Computed values

Cu3Ni (R-3m) / HSE12s / theoretical band gap: 0.00 eV; vs measured: Cu0.75Ni0.25 (alloy, Fm-3m): band gap 0 eV (metallic, no gap)
WIrCu (P4/nmm, No. 129) / HISS+SOC / theoretical band gap: 0.00 eV
InGa3As4 (Amm2) / HSE06 / theoretical band gap: 0.85 eV; vs measured: In0.25Ga0.75As (alloy, F-43m): band gap 1.18 eV (film, strained on GaAs, optical measurement)
TaTiMo3 (I4mm) / HSE06 / theoretical band gap: 0.00 eV
HfTiZnIn (P4mm, No. 99) / HISS / theoretical band gap: 0.00 eV
MgAl2O4 spinel (Fd-3m), +2.4% uniaxial strain along [111] / RS-DDH / theoretical band gap: 8.53 eV
PdPt5 (C2/m, No. 12) / BLYP / theoretical band gap: 0.00 eV
CuIn3As2S2 (P-4m2), on the lattice of CuIn3P2S2 / HSE12s / theoretical band gap: 0.99 eV
Ga2CS (I-42d, No. 122), -3.6% biaxial (100) strain at constant perpendicular cell length / HSEsol / theoretical band gap: 2.18 eV
MgLaAgP2 (P3m1), on the lattice of MgLaAuP2 / PBE0 / theoretical band gap: 1.87 eV
WMoCoAl (F-43m, No. 216) / HSE06 / theoretical band gap: 0.00 eV
CsRb2KH4 (P4/mmm, No. 123), -4.5% biaxial (001) strain at constant perpendicular cell length / WC / theoretical band gap: 2.01 eV
Sr2ZnCuAs2 (P-6m2, No. 187) / HSE06 / theoretical band gap: 0.00 eV
WTiCN (R3m, No. 160), at 7.5 GPa / PBEsol+DMFT / theoretical band gap: 0.00 eV
KRb3Pd2H4 (Amm2, No. 38), ε = -2.4% along [010], all other strain components zero / DD-RSH-CAM / theoretical band gap: 2.27 eV
GaB2P3 (P3m1) / HSE06 / theoretical band gap: 0.79 eV